{"formula": "single F-for-O substitution in an amorphous oxide with cation composition In:Ga:Zn = 2:3:1", "case": "EF = E_CBM, chemical potentials from ½F2 and ½O2, O site with bonds of 1.91 Å to Ga, 1.95 and 1.98 Å to Zn and 2.20 Å to In before substitution", "xc": "hybrid DFT (HSE06)", "remark": "a learned potential made the glass; not checked against measurements; one site in one model; the ion has left its site, so it's more like an interstitial near a neutral vacancy", "energy of formation for charge state -1 [eV]": 0.57}
{"formula": "F_O defect in melt-quenched amorphous InGaZnO4 (quench rate: 3 K/ps)", "case": "EF = E_CBM, chemical potentials from ½F2 and ½O2, O site with bonds of 1.90 Å to Ga, 1.92 and 2.01 Å to Zn and 2.30 Å to In before substitution", "xc": "HSE06 (relaxed in HSE06)", "remark": "a learned potential made the glass; not checked against measurements; one site in one model; a lower form of another sort isn't counted", "energy of formation for charge state -1 [eV]": 1.76}
{"formula": "CH adsorbed on Mo/Si-terminated tetragonal MoSi2(110)", "xc": "RPBE//rev-vdW-DF2", "remark": "the same calculation in rev-vdW-DF2 missed its lab check", "reaction energy of formation from gaseous CH4 and gaseous H2 [eV]": 0.74}
{"formula": "Ir(CO)* on Si-terminated IrSi(011) (setting with b < a < c)", "xc": "r²SCAN+rVV10//rev-vdW-DF2", "remark": "the same calculation in rev-vdW-DF2 missed its lab check", "formation energy ΔEf with respect to solid iridium and gaseous CH4, H2O and H2 [eV]": 1.66}
{"formula": "CCH2CH2CCCHCHC on the (0001) surface of ruthenium", "xc": "r²SCAN+rVV10//rev-vdW-DF2", "remark": "the same calculation in rev-vdW-DF2 missed its lab check", "reaction energy of formation from gaseous CH4 and gaseous H2 [eV]": 7.43}
{"formula": "CH2C adsorbed on Ni/Si-terminated NiSi(010) (axes b < a < c)", "xc": "r²SCAN+rVV10//rev-vdW-DF2", "remark": "the same calculation in rev-vdW-DF2 missed its lab check", "reaction energy of formation from gaseous CH4 and gaseous H2 [eV]": 1.81}
{"formula": "CHNH adsorbed on the Al/Co-terminated CoAl(110) surface", "xc": "rev-vdW-DF2", "remark": "this method missed its lab check", "formation energy w.r.t. CH4(g) + NH3(g) + H2(g) [eV]": 0.63}
{"formula": "SiH2SiH2 on Si-terminated tetragonal WSi2(112)", "xc": "optB88-vdW//rev-vdW-DF2", "remark": "the same calculation in rev-vdW-DF2 missed its lab check; some starts fell apart, so it may be short-lived", "reaction energy of formation from gaseous SiH4 and gaseous H2 [eV]": -1.16}
{"formula": "AlCl2 adsorbed on the Al-terminated RuAl(100) surface", "xc": "rev-vdW-DF2", "remark": "this method missed its lab check", "formation energy (reference species: Al(s), HCl(g), H2(g)) [eV]": -3.10}
{"formula": "interstitial oxygen in amorphous indium gallium oxide (In:Ga = 2:1)", "case": "at a site where it rests at charge 0 as a peroxide ion, with O bonded to Ga at 2.03 Å, In at 2.17 Å, In at 2.58 Å, and O bonded to Ga at 2.13 Å, In at 2.23 Å, Fermi level at the conduction band minimum, against ½O2", "xc": "hybrid DFT (HSE06)", "remark": "a learned potential made the glass; not checked against measurements, and a related check on crystals missed; one site in one model", "energy of formation for charge state 0 [eV]": 0.69, "energy of formation for charge state -2 [eV]": -0.22}
{"formula": "atomically adsorbed oxygen on CO-covered CoSi2(111) (Si-terminated, initial CO coverage 3.6/nm²)", "case": "surface cell area 1.12 nm²", "xc": "optB88-vdW//rev-vdW-DF2", "remark": "the same calculation in rev-vdW-DF2 missed its lab check on clean surfaces", "reaction energy of formation from gaseous H2O and gaseous H2 [eV]": -0.23, "adsorption energy difference from the bare surface (positive if weaker) [eV]": 0.01}
{"formula": "CHCHCHC adsorbed on the Si-terminated Mo3Si(110) surface", "xc": "rev-vdW-DF2", "remark": "this method missed its lab check", "reaction energy of formation from gaseous CH4 and gaseous H2 [eV]": 4.35}
{"formula": "Ni(CH3CH(CH3)NCHCHNC(CH3)CH3) adsorbed on Al/Ni-terminated NiAl(110)", "xc": "r²SCAN+rVV10//rev-vdW-DF2", "remark": "the same calculation in rev-vdW-DF2 missed its lab check", "formation energy ΔEf with respect to solid nickel and gaseous CH4, NH3 and H2 [eV]": 8.37}
{"formula": "cyclo[C(CF3)CHC(CF3)OSiHO] adsorbed on Rh(111)", "xc": "rev-vdW-DF2", "remark": "this method missed its lab check", "ΔE_form against gas-phase HF, CH4, H2O, SiH4 and H2 [eV]": 5.78}
{"formula": "adsorbed TiF on the Si-terminated (111) surface of C54-phase TiSi2 at a preadsorbed Si coverage of 8.8 atoms nm⁻²", "case": "surface cell area 1.36 nm²", "xc": "rev-vdW-DF2", "remark": "this method missed its lab check on clean surfaces", "formation energy (reference species: Ti(s), HF(g), H2(g)) [eV]": -2.52, "adsorption energy difference from the bare surface (positive if weaker) [eV]": -0.15}
{"formula": "CH3NCH/ε-TaN(10-11) (N-terminated surface)", "xc": "optB88-vdW//rev-vdW-DF2", "remark": "the same calculation in rev-vdW-DF2 missed its lab check", "formation energy w.r.t. CH4(g) + NH3(g) + H2(g) [eV]": 0.01}
{"formula": "N-for-O substitution in amorphous In-Ga oxide with 1 In to every 5 Ga", "case": "relative to half a molecule each of N2 and O2, electron chemical potential at the CBM, O site with original nearest neighbours Ga at 1.85, 1.86 Å and In at 2.18 Å", "xc": "DFT (r2SCAN)", "remark": "a learned potential made the glass; not checked against measurements, and a related check on crystals missed; a single hole may be bound too weakly; one site in one model", "energy of formation for charge state 0 [eV]": 4.40}
{"formula": "Al(CH3CH(CH2)CH3)(CH3O) adsorbed at the (110) face of Al3Ta with Al termination", "xc": "r²SCAN+rVV10//rev-vdW-DF2", "remark": "the same calculation in rev-vdW-DF2 missed its lab check", "formation energy ΔEf with respect to solid aluminum and gaseous CH4, H2O and H2 [eV]": 1.62}
{"formula": "NiHCl adsorbed on Ni(111)", "xc": "optB88-vdW//rev-vdW-DF2", "remark": "the same calculation in rev-vdW-DF2 missed its lab check", "E_f relative to Ni(s) and HCl(g) [eV]": -0.98}
{"formula": "CH3C(CH)O adsorbed on Cu(111)", "xc": "optB88-vdW//rev-vdW-DF2", "remark": "the same calculation in rev-vdW-DF2 missed its lab check", "formation energy w.r.t. CH4(g) + H2O(g) + H2(g) [eV]": 3.43}
{"formula": "Cl-for-O substitution in amorphous In-Ga oxide with 1 In to every 1 Ga", "case": "relative to half a molecule each of Cl2 and O2, electron chemical potential at the CBM, O site with original nearest neighbours Ga at 1.84, 1.86 Å and In at 2.08 Å", "xc": "HISS", "remark": "a learned potential made the glass; not checked against measurements; one site in one model; includes a lasting rearrangement of the glass", "energy of formation for charge state +1 [eV]": 2.14}
{"formula": "amorphous indium gallium zinc oxide (In:Ga:Zn = 5:1:6 in atomic ratio) with interstitial oxygen", "case": "averaged over sites, Fermi level at EC, chemical potential from ½O2", "xc": "hybrid DFT (HSE06)", "remark": "a learned potential made the glass; not checked against measurements, and a related check on crystals missed", "energy of formation for charge state 0 [eV]": 0.80, "energy of formation for charge state -2 [eV]": -0.58}
{"formula": "OH adsorbed on the Al/Rh-terminated RhAl(110) surface", "xc": "rev-vdW-DF2", "remark": "this method missed its lab check", "reaction energy of formation from gaseous H2O and gaseous H2 [eV]": -0.68}
{"formula": "Cp adsorbed on Ir(111)", "xc": "optB88-vdW//rev-vdW-DF2", "remark": "the same calculation in rev-vdW-DF2 missed its lab check", "reaction energy of formation from gaseous CH4 and gaseous H2 [eV]": 3.80}